Computed values

Crystal & Symmetry & System & Functional & Remark & Result \\
\hline
Ge3 N8 Si3 & C2 & neutral V$_{Ge}$ center (site 2 of 2), 28-atom host supercell & PBEsol & - & total spin moment m$_s$ of the cell 4 μB \\
Ba2 O6 Sn1 Zr1 & P4/mmm & In$_{Sn}$ center, 1 out of 4 & vdW-DF-cx & doubtful & total spin moment m$_s$ of the cell 0.020 μB; maximum atom-resolved spin moment 0.001 μB \\
Ga1 O3 Sc1 & Cm & Cd$_{Sc}$ center (6-fold site), 1 out of 6 & PBE & - & total spin moment m$_s$ of the cell 1 μB; maximum atom-resolved spin moment 0.174 μB \\
Hf3ZrO8 & Pmm2 & Nb substituting for Hf (site 2 of 2), 1 in 6 & PBE & - & total spin moment m$_s$ of the cell 1 μB; maximum atom-resolved spin moment 0.740 μB \\
Mo3 S6 Se2 W1 & P3m1 & Sb$_{Se}$ center (next to 3 W), 1 out of 6 & PBE+D3(BJ) & doubtful: the moment doesn't fit the electron count, so bands are partly filled on this k-mesh & total spin moment m$_s$ of the cell 0.625 μB; maximum atom-resolved spin moment 0.093 μB \\
K2Be2AsP & P-6m2 & Te substituting for As, 1 in 4 & PBE & doubtful: the moment doesn't fit the electron count, so bands are partly filled on this k-mesh & total spin moment m$_s$ of the cell 0.555 μB; maximum atom-resolved spin moment 0.015 μB \\
Ge1 N4 Si2 & Pm & neutral V$_{N}$ center (site 4 of 8), 28-atom host supercell & PBE+D3(BJ) & doubtful & total spin moment m$_s$ of the cell 0.486 μB; maximum atom-resolved spin moment 0.072 μB \\
As1 Cl1 Ti1 & P3m1 & vanadium atom occupying a Ti lattice site, -1% biaxial strain in the (0001) plane, 1/9 doping & LDA & doubtful & total spin moment m$_s$ of the cell 0.000 μB; maximum atom-resolved spin moment 0.000 μB \\
MgY2Te4 & P-6m2 & neutral Y vacancy, 28-atom cell & PBE0 & doubtful & total spin moment m$_s$ of the cell 3 μB \\
Al2 Ge1 O7 Si1 & Cm & F$_{O}$ center (site 5 of 5), 14.3% F substitution & BLYP & - & total spin moment m$_s$ of the cell 1 μB \\
Ge1 N8 Si5 & Pm & neutral V$_{N}$ center (site 3 of 8), 28-atom host supercell & PBE & doubtful & total spin moment m$_s$ of the cell 0.498 μB; maximum atom-resolved spin moment 0.071 μB \\
O4 Si1 Ti1 & P321 & Ag$_{Si}$ center, 1 out of 6 & r2SCAN+rVV10 & - & total spin moment m$_s$ of the cell 3 μB; maximum atom-resolved spin moment 0.844 μB \\